Simulation summary

Compound	Space group	System	Theory	net spin moment [μB/atom]
Al₅Mn	P6₃22	(101̄0)-oriented surface, 4.1 Å slab	DFT (PBEsol)	0.39